Calculated properties

At the GGA-PBEsol level, Lu_Y (14-fold site) in Y5Ir3 [P63/mcm] (1 in every 20 substituted) shows a substitution energy of -0.2 eV. According to vdW-DF, Al_Hg (site 2 of 4) in Hg8STe7 [Fmm2] (1 in every 16 substituted) (remark: doubtful: it includes the strain energy of another functional's geometry) has a substitution energy of -0.8 eV. At the HSE level, Si_Ga in GaAl3Sb4 [Pm] (1 in every 4 substituted) (remark: doubtful: it includes the strain energy of another functional's geometry) shows a substitution energy of 1.8 eV. At the r2SCAN+rVV10 level, Cl_O (site 1 of 4) in mullite-type Bi2Fe4O9 (1 in every 18 substituted) (remark: not the ground state; doubtful: it includes the strain energy of another functional's geometry) shows a substitution energy of 1.0 eV. According to SCAN+rVV10, S substituting for Se in NiSeO4 [Cmcm] (1 in 6) (remark: doubtful: it includes the strain energy of another functional's geometry) has a substitution energy of -3.4 eV. At the HSE level, In_Mg (next to 6 Mg and 8 Y) in Mg3Y4Ga [P4/mmm] (1 in every 12 substituted) shows a substitution energy of -1.3 eV. At the optB88-vdW level, Sb substituting for Bi in Pt5InBi [P4/mmm] (1 in 4) (remark: doubtful: it includes the strain energy of another functional's geometry) shows a substitution energy of -0.8 eV. According to HSE, Sc_Ca (next to 4 Ag and 4 Zn) in Ca3Ag2Zn [P4/mmm] (1 in every 12 substituted) has a substitution energy of -0.1 eV. At the PET-OMAD-S (machine-learned potential) level, Bi_Sn (site 2 of 2) in Sn3Te4 [R-3m] (1 in every 12 substituted) (remark: doubtful: it includes the strain energy of another functional's geometry) shows a substitution energy of 0.0 eV. At the PET-MAD-S 1.6 (machine-learned potential) level, Ga_Sn (site 1 of 2) in La12InSn3 [P4/mmm] (1 in every 6 substituted) shows a substitution energy of 0.2 eV. According to DFT-LDA, Se_Sb (site 1 of 2) in In2AsSb [P1] (1 in every 8 substituted) (remark: doubtful: it includes the strain energy of another functional's geometry) has a substitution energy of -0.4 eV. At the optB88-vdW level, Ba_Rb in RbGaPH [P3m1] (1 in every 9 substituted) shows a substitution energy of 0.0 eV.